First-principles data

Q: What does GGA-PBEsol give for MoNiAl2 (Fm-3m) (+1% biaxial strain in the (001) plane)?
A: The density of states within about 0.2 eV of the Fermi level is 0.868 states/eV per atom, the mean Fermi velocity is 3.834 10⁵ m/s, the Drude plasma energy (mean over directions) is 5.535 eV, the Drude plasma energy (in the basal plane) is 5.572 eV, the Drude plasma energy (along c) is 5.458 eV and the resistivity times mean free path, ρλ (mean over directions) is 7.014 10⁻¹⁶ Ω m².

Q: What does TM give for NbCoMo4 (Cmmm, No. 65) (constrained to the NbWMo4 lattice)?
A: The density of states within about 0.2 eV of the Fermi level is 0.963 states/eV per atom, the spin polarisation near the Fermi level is 15.39 % and the largest spin moment on one atom is 1.666 μB.

Task: estimate the HSE06 hybrid DFT result for MoCoSi (P-62m, No. 189) (remark: doubtful: the average over energy may be far from the value at the Fermi level itself, and can even change the other way).
Answer: density of states within about 0.2 eV of the Fermi level 0.408 states/eV per atom

Task: estimate the SCAN result for Au3Cu (Pm-3m, No. 221) (biaxially strained by +2% in the (110) plane, cell otherwise fixed) (remark: doubtful: the k-mesh, or the interpolation on it, may be too coarse).
Answer: density of states within about 0.2 eV of the Fermi level 0.329 states/eV per atom and mean Fermi velocity 8.703 10⁵ m/s

Task: estimate the LDA (VWN) result for MoFe3Si2 (P4/mmm) (-0.8% uniaxial strain along [001]).
Answer: density of states within about 0.2 eV of the Fermi level 0.554 states/eV per atom

Q: What does HSE06 hybrid DFT give for Pd2ZnAl (P4/mmm, No. 123) (constrained to the Pd2AuAl lattice)?
A: The density of states within about 0.2 eV of the Fermi level is 0.365 states/eV per atom and the mean Fermi velocity is 7.246 10⁵ m/s.

Q: What does LAK give for D022 TiAl3 (I4/mmm, No. 139)?
A: The density of states within about 0.2 eV of the Fermi level is 0.396 states/eV per atom and the mean Fermi velocity is 5.168 10⁵ m/s.

Task: estimate the r2SCAN meta-GGA result for Ni3Si (Pm-3m, No. 221).
Answer: density of states within about 0.2 eV of the Fermi level 0.547 states/eV per atom, mean Fermi velocity 1.579 10⁵ m/s, Drude plasma energy (mean over directions) 1.973 eV and resistivity times mean free path, ρλ (mean over directions) 22.72 10⁻¹⁶ Ω m²

Q: What does vdW-DF3-opt1 give for Sc2GeSe (R-3m, No. 166)?
A: The density of states within about 0.2 eV of the Fermi level is 0.223 states/eV per atom and the mean Fermi velocity is 5.241 10⁵ m/s.

Task: estimate the SCAN result for Sr2HfAlO6 (Fm-3m).
Answer: density of states within about 0.2 eV of the Fermi level 0.445 states/eV per atom

Task: estimate the GFN1-xTB (tight binding) result for B2NAs (R3m, No. 160).
Answer: density of states within about 0.2 eV of the Fermi level 0.029 states/eV per atom

Task: estimate the revTPSS result for LaAgSb (P-6m2, No. 187).
Answer: density of states within about 0.2 eV of the Fermi level 0.772 states/eV per atom and mean Fermi velocity 3.403 10⁵ m/s

Q: What does r2SCAN meta-GGA give for Zn5Si (P-62m) (on the lattice of Cu5Si) (remark: doubtful)?
A: The density of states within about 0.2 eV of the Fermi level is 0.303 states/eV per atom.

Task: estimate the DFT-LDA result for ordered Sn0.25Si0.75 (P2/m, No. 10) (constrained to the GeSi3 lattice).
Answer: density of states within about 0.2 eV of the Fermi level 0.088 states/eV per atom

Task: estimate the DFT-LDA result for LiAu2ZnAl (P3m1, No. 156) (constrained to the MgAu2ZnAl lattice).
Answer: density of states within about 0.2 eV of the Fermi level 0.341 states/eV per atom

Task: estimate the TPSS result for ordered WSi0.5Ge0.5 (Pmmm, No. 47).
Answer: density of states within about 0.2 eV of the Fermi level 0.660 states/eV per atom and mean Fermi velocity 6.458 10⁵ m/s